DFT results

Task: estimate the HSEsol result for orthorhombic W₂Ru₂Cu₃Ni in Fmmm.
Answer: calculated E_gap 0.00 eV

Task: estimate the SevenNet-l3i5 (machine-learned potential) result for Ba_K in cubic KNaTa₂O₆ in Fm-3m (1-in-4 replacement).
Answer: ΔE_sub -1.68 eV

Q: What does HSE06 give for Cu_Ni (16-fold site) in cubic TaNi₅ in F-43m (1-in-20 replacement) (remark: doubtful: it includes the strain energy of another functional's geometry)?
A: The ΔE_sub is -0.07 eV.

Task: estimate the LDA result for tetragonal CaFeCoC₂ in I-4m2.
Answer: N(E) within ~0.4 eV of EF 0.419 states/eV per atom

Task: estimate the LDA result for a (11-20) slab of KCuTe (~11 Å thick, indexed on the ordered crystal's axes, outermost K replaced by Rb).
Answer: conduction band minimum below the vacuum level 2.38 eV

Q: What does vdW-DF-cx give for a (110) film of Pd2Au8Ag (about 8 Å thick (on the ordered crystal's own axes))?
A: The work function Φ is 4.89 eV.

Q: What does r2SCAN give for V_Ni⁰ (4-fold site) in tetragonal AgNi₅Te₈ in I-4m2 (calculated in a cell of 28 atoms)?
A: The mean outward NN displacement Δr around the defect is 0.124 Å and the greatest distance moved by any host atom is 0.126 Å.

Q: What does WC give for monoclinic VAu in P2₁/m?
A: The volume is 15.3 A^3/atom.

Task: estimate the rev-vdW-DF2 result for a (110) slab of YAg₂In (thickness ≈ 10 Å).
Answer: work function Φ 4.07 eV

Q: What does r2SCAN give for orthorhombic CoNi₅Ge₂ in Pbam?
A: The a-axis length is 5.012 Å, the cell length b is 10.04 Å and the cell parameter along the c axis is 3.518 Å.

Task: estimate the HSE06 result for a tetragonal Cs₂CaCl₂I₂(100) slab in I4/mmm (13.5 Å thick film).
Answer: calculated E_gap 4.64 eV

Task: estimate the r²SCAN+SOC result for a trigonal La₃ZnIn₂(10-10) slab in P-3m1 (9.4 Å thick film).
Answer: calculated E_gap 0.00 eV